Calculated properties

Crystal  Space group  Case  Theory  Result
In3Se  R-3m  -  GGA-PBEsol  average DOS within approximately ±0.2 eV of the Fermi level 0.381 states/eV per atom; ⟨vF⟩ 9.269 10⁵ m/s; relative total energy (Imm2 phase taken as zero) -28.10 meV atom⁻¹
PuGa2  P6/mmm  -  LDA  average DOS within approximately ±0.2 eV of the Fermi level 2.377 states/eV per atom; ⟨vF⟩ 1.283 10⁵ m/s; electron spin polarization in an energy window around EF 72.49 %; largest local magnetic moment (spin contribution) 5.097 μ_B
MnPt7Si2  I4/mmm  ε_[001] = -2%, uniaxial  GGA-PBEsol  average DOS within approximately ±0.2 eV of the Fermi level 0.436 states/eV per atom; electron spin polarization in an energy window around EF 10.05 %; largest local magnetic moment (spin contribution) 3.744 μ_B; strain energy 3.927 meV atom⁻¹; σ_uniaxial (tensile > 0) -3.993 GPa
YSc2Pd3  P4/mmm  -1.6% biaxial strain parallel to (001)  GGA-PBEsol  average DOS within approximately ±0.2 eV of the Fermi level 0.669 states/eV per atom; average in-plane normal stress (+ tensile, − compressive) -3.242 GPa